First-principles data

- ZnAl2O4 spinel (space group Fd-3m), Si substituting for Al, 12.5% Si: PBEsol lattice constant a 8.150 Å, mean distance from the doped site to its 6 nearest neighbours 1.833 Å, change in volume per atom 1.396 %
- ZnSn3O4 (space group No. 38), sheet, thickness 1 layer: PBE+D3(BJ) hole mass (harmonic mean over directions) 4.292 m_e
- Al3P2As (space group P3m1), (11-20) surface, 7.8 Å film: PBE electron affinity 4.35 eV
- vanadium dioxide(R): PBE lattice constant a 4.588 Å, lattice constant c 2.844 Å, density 4.603 g/cm³, mean distance to the nearest neighbour 1.926 Å, shortest distance between two atoms 1.926 Å [experiment: a = 4.554, c = 2.856 Å (rutile, high-temperature metallic phase), density = 4.65 g/cm³ (C4 (rutile type))]
- niobium monoxide (NbO), (110) film, around 8 angstroms thick, outermost niobium swapped out for tungsten: PBE density of states within about 0.2 eV of the Fermi level 0.489 states/eV per atom
- AlGaP2 (space group No. 115), neutral V_P, 32-atom simulation cell, with respect to the elemental phases: PET-OMat-S (machine-learned potential) defect formation energy 3.46 eV
- In2SeS (space group No. 156): PBE+D3(BJ) lattice constant a 3.947 Å, lattice constant c 16.29 Å, density 5.147 g/cm³, mean distance to the nearest neighbour 2.592 Å, mean spacing of the layers 8.144 Å
- cadmium tin phosphide chalcopyrite(110) surface, thickness t = 8.3 Å: PBEsol ionization potential 5.24 eV
- AlAg (space group No. 187), neutral V_Al, (0001) biaxial strain ε = +0.8%, 36-atom cell, Ag-rich limit: LDA (remark: doubtful: it includes the strain energy of another functional's geometry) defect formation energy 0.29 eV
- Ag4Al3GaSe4Te4 (space group C2): LDA (remark: doubtful: it includes the strain energy of another functional's geometry) energy of formation -0.38 eV per atom
- Zr4CaSrBa2O12 (space group No. 139): PBE (remark: doubtful) hole mass (harmonic mean over directions) 1.261 m_e
- rutile SnO2 (space group P42/mnm), (001) surface, 8.1 Å film: rigid-ion Morse (force field) surface energy 2.57 J/m²